With DFT (PBE), we obtain for an isolated sheet of InBiSb$_{4}$Se$_{6}$Te$_{3}$ (+4.8% in-plane biaxial strain) a harmonic average of the effective mass of holes over crystal directions of 0.979 mₑ.